DFT results

* Ti3WAl2 (space group P4/mmm), neutral Ti-on-W antisite, 24-atom cell, from the pure elements: SG4 (remark: doubtful: it includes the strain energy of another functional's geometry) formation energy 0.3 eV
* MgRhZr₂(1 1 0) (space group P4mm), 9.1 Å film: WC computed E_g 0.0 eV
* MnNi₄P₃Y₂ (space group P4̄m2), neutral N in an interstitial position, 40-atom cell, from the pure elements: r²SCAN+rVV10 (remark: doubtful: it includes the strain energy of another functional's geometry) formation energy 0.4 eV
* Cu₂HgI₄ (space group P4̄2m), Hg-site Ga, 1 in 4: r²SCAN+D4 net μ_spin per cell 0.926 μB, highest spin magnetic moment among all atomic sites 0.222 μB
* LaZnNiGe2 (space group I-4m2), (100) surface, 8.3 Å film: LDA DOS within ~0.2 eV of E_F 0.587 states/eV per atom
* CaSb2F12, neutral F vacancy (site 5 of 6) in a sheet, 30-atom cell, from the pure elements: LDA (remark: doubtful: it includes the strain energy of another functional's geometry) formation energy 3.8 eV
* CdZn2STe2 (space group I-4m2), neutral Zn interstitial, 30-atom cell: r²SCAN maximum host-atom displacement 1.919 Å
* ordered ZrI₀.₅Br₂.₅ (space group Amm2), neutral I-on-Br antisite defect (site 2 of 3), 32-atom cell, from the pure elements: PET-OMat-S+D3(BJ) (machine-learned potential) formation energy 0.6 eV